Calculated properties

[r²SCAN+U] Ga7Ti8VF48 in P-1 (remark: the magnetic order is undecided): total magnetic moment per atom = 0.16 μB per atom
[r²SCAN+rVV10] Bi7FeSb24S48 in P1 (remark: the magnetic order is undecided): total magnetic moment per atom = 0.06 μB per atom
[r2SCAN] Heusler MgNi2In: total magnetic moment per atom = 0.00 μB per atom
[HSE06] SrGeSe2 in P2_1/c: total magnetic moment per atom = 0.00 μB per atom
[r²SCAN+rVV10] LaNi in Cmcm: total magnetic moment per atom = 0.00 μB per atom
[r2SCAN] K2NaFeO3 in C2/m: total magnetic moment per atom = 0.00 μB per atom
[PBEsol] LaNi2Si2 in I4/mmm: total magnetic moment per atom = 0.00 μB per atom
[r²SCAN+D4] Y3ZnC3 in P4/mmm: total magnetic moment per atom = 0.00 μB per atom
[r²SCAN+rVV10] Li2CaSiSe4 in I-42m: total magnetic moment per atom = 0.00 μB per atom
[r2SCAN] dysprosium sesquiselenide (Dy2Se3) in Fddd (remark: 4f moments left out): total magnetic moment per atom = 0.00 μB per atom
[r2SCAN] BaSr2In6O12 in P-6: total magnetic moment per atom = 0.00 μB per atom
[r2SCAN] zirconium(IV) telluride (ZrTe2) in Fd-3m: total magnetic moment per atom = 0.00 μB per atom
[r²SCAN+rVV10] Cd3BeSe4 in P-43m: total magnetic moment per atom = 0.00 μB per atom
[r²SCAN+rVV10] Tl2Mg3Cl8 in C2/m: total magnetic moment per atom = 0.00 μB per atom
[r2SCAN] KAs in P212121: total magnetic moment per atom = 0.00 μB per atom
[r2SCAN] Nb2CuSi2 in P4/mbm: total magnetic moment per atom = 0.00 μB per atom
[r²SCANh] Sc18WMo2O36 in P-3: total magnetic moment per atom = 0.00 μB per atom
[r2SCAN] Cu4Ga in I4/m: total magnetic moment per atom = 0.00 μB per atom
[r2SCAN] Sr2YO3 in Immm: total magnetic moment per atom = 0.00 μB per atom
[r2SCAN] Sc3MoN4 in I-43m: total magnetic moment per atom = 0.00 μB per atom
[r2SCAN] CaZn(CO3)2 in R-3: total magnetic moment per atom = 0.00 μB per atom
[r2SCAN] Na2Pb(BO3)2 in R-3: total magnetic moment per atom = 0.00 μB per atom
[optB86b-vdW] Ag2HgSe2 in C2/m: total magnetic moment per atom = 0.00 μB per atom
[r²SCAN+rVV10] Ag16Sn7TaTe16Se8 in Pm (remark: the magnetic order is undecided): total magnetic moment per atom = 0.00 μB per atom